Computed values

diamond cubic elemental silicon (Fd-3m), Re interstitial defect (Re_i), charge -1, spin 1, about Td symmetry, nucleus: Si with 4 Si at 2.36 Å, 6.08 Å from the atom with the most spin, mean of 24 alike | DD-PBE0 on HSE06 geometries (remark: sensitive to the k-mesh) | net spin within the atom's Voronoi cell: 0.006 electrons
monoclinic hafnium dioxide, N-vacancy pair (NO–VO), charge 0, spin 1/2, on the O site with 4 Hf at a mean 2.20 Å and the O site with 3 Hf at a mean 2.08 Å, about C1 symmetry, nucleus: Hf with 6 O at 2.06 to 2.25 Å and 1 N at 2.19 Å, 6.16 Å from the atom with the most spin | r2SCAN on HSE06 geometries | net spin within the atom's Voronoi cell: 0.009 electrons
4H-carborundum (P6_3mc), Si-vacancy pair (SiC–VC), 4H polytype, charge +1, spin 1/2, on the quasi-cubic site of C and the quasi-cubic site of C, about C1 symmetry, nucleus: Si with 3 C at 1.84 to 1.88 Å, with the most spin | DD-PBE0 on HSE06 geometries | net spin within the atom's Voronoi cell: 0.211 electrons